DFT results

| Compound | Case | Theory | Remark | Result |
|---|---|---|---|---|
| free-standing (101) slab of tetragonal (P42/nmc) Hf0.5Zr0.5O2 with 4 cation layers | orientation given in the axes of a 3.6 × 3.6 × 5.2 Å cell, Hf planes alternating with Zr planes, both faces clean | one-shot HSE06 on r2SCAN+rVV10 orbitals and geometries | this method missed its lab check; the k-mesh can miss a band edge | IP (bulk VBM, higher-vacuum-level side) 8.36 eV; ionisation energy from the bulk band edge (face with the lower vacuum level) 8.34 eV |
| a free-standing (110) film of 4 cation layers cut from monoclinic (P21/c) ZrO2 | bare | r2SCAN+rVV10 | not checked against measurements; the k-mesh can miss a band edge | ionisation energy (mean of both faces) 6.21 eV; EA (average of both surfaces) 1.97 eV; calculated energy gap (counting any surface states) 4.24 eV |
| isolated slab with 8 metal-atom layers built from bulk P21/c HfO2 in the (110) orientation | bare 2×1 slab | one-shot HSE06 on r2SCAN+rVV10 orbitals and geometries | not checked against measurements; the k-mesh can miss a band edge | ionisation energy (mean of both faces) 6.83 eV; EA (average of both surfaces) 1.52 eV; calculated energy gap (counting any surface states) 5.32 eV |
| unsupported (11-20) nanosheet of 10 cation layers taken from the wurtzite polymorph of AlN (P6_3mc) | H2O adsorbed on both faces, 1 per 27 Å² on each | one-shot HSE06 on r2SCAN+rVV10 orbitals and geometries | this method missed its lab check; sensitive to the arrangement of H; the k-mesh can miss a band edge | E_vac − E_VBM(bulk) averaged over both surfaces 6.93 eV |
| a free-standing (110) film of 6 cation layers cut from α-PbO2-type (Pbcn) TiO2 | indexed on a 4.5 × 5.5 × 4.9 Å cell, bare | one-shot HSE06 on r2SCAN+rVV10 orbitals and geometries | not checked against measurements; the k-mesh can miss a band edge | ionisation energy (mean of both faces) 8.19 eV |
| (110)-cut slab of B1-ZnO (Fm-3m) with 9 cationic layers and vacuum on both sides | clean surface | HSE06 on r2SCAN+rVV10 geometries | not checked against measurements; the k-mesh can miss a band edge | ionisation energy (mean of both faces) 5.81 eV; EA (average of both surfaces) 4.20 eV; calculated energy gap (counting any surface states) 1.61 eV |